{"formula": "CuGe₂As₃", "sg": "Imm2", "case": "(010)-oriented surface, film thickness 11.8 Å", "xc": "HSE06", "remark": "doubtful: it includes the strain energy of another functional's geometry", "surface energy [J/m^2]": 0.72}
{"formula": "fluorite-type PtAl₂", "sg": "Fm-3m", "case": "(311)-oriented surface, film thickness 14.2 Å", "xc": "LDA", "remark": "doubtful: it includes the strain energy of another functional's geometry", "surface energy [J/m^2]": 1.93}